First-principles data

When V2Pt3 [I4/mmm] is calculated with r2SCAN, the elastic constant C33 is 421.7 GPa, the elastic constant C44 is 123.4 GPa, the Poisson's ratio (Hill average) is 0.288, the longitudinal speed of sound in a polycrystal is 5.176 km/s, the transverse speed of sound in a polycrystal is 2.825 km/s and the elastic Debye temperature is 386.9 K.
When trigonal ordered HfTa0.5Nb0.5N2 [P3m1] is calculated with PBEsol, the elastic constant C33 is 570.0 GPa, the elastic constant C44 is 145.6 GPa, the Poisson's ratio (Hill average) is 0.268, the longitudinal speed of sound in a polycrystal is 6.428 km/s, the transverse speed of sound in a polycrystal is 3.620 km/s and the elastic Debye temperature is 540.8 K.
When tetragonal CaB2C2 [I4/mcm] is calculated with PBEsol, the elastic constant C33 is 141.4 GPa, the elastic constant C44 is 59.28 GPa, the Poisson's ratio (Hill average) is 0.212, the longitudinal speed of sound in a polycrystal is 9.998 km/s, the transverse speed of sound in a polycrystal is 6.043 km/s and the elastic Debye temperature is 911.7 K.
When tetragonal WRu5Al4 [P4/mmm] is calculated with HSE06, the elastic constant C33 is 407.2 GPa, the elastic constant C44 is 125.8 GPa, the Poisson's ratio (Hill average) is 0.272, the longitudinal speed of sound in a polycrystal is 6.385 km/s, the transverse speed of sound in a polycrystal is 3.575 km/s and the elastic Debye temperature is 497.6 K.
We ran PBEsol on tetragonal Ti5Pd [P4/mmm] and found that its elastic constant C33 is 150.6 GPa, its elastic constant C44 is 73.30 GPa, its Poisson's ratio (Hill average) is 0.349, its longitudinal speed of sound in a polycrystal is 5.649 km/s, its transverse speed of sound in a polycrystal is 2.721 km/s and its elastic Debye temperature is 360.3 K.
When trigonal TiMoSiC3 [P3m1] is calculated with PBEsol, the elastic constant C33 is 245.5 GPa, the elastic constant C44 is 61.20 GPa, the Poisson's ratio (Hill average) is 0.363, the longitudinal speed of sound in a polycrystal is 7.649 km/s, the transverse speed of sound in a polycrystal is 3.545 km/s and the elastic Debye temperature is 520.3 K.
When V2Nb3N5 [P-6m2] is calculated with PBEsol, the elastic constant C33 is 836.4 GPa, the elastic constant C44 is 235.8 GPa, the Poisson's ratio (Hill average) is 0.222, the longitudinal speed of sound in a polycrystal is 9.200 km/s, the transverse speed of sound in a polycrystal is 5.501 km/s and the elastic Debye temperature is 847.2 K.
We ran PBEsol on tetragonal Hf3Zn2In [P4/mmm] and found that its elastic constant C33 is 166.4 GPa, its elastic constant C44 is 79.09 GPa, its Poisson's ratio (Hill average) is 0.294, its longitudinal speed of sound in a polycrystal is 4.006 km/s, its transverse speed of sound in a polycrystal is 2.164 km/s and its elastic Debye temperature is 272.1 K.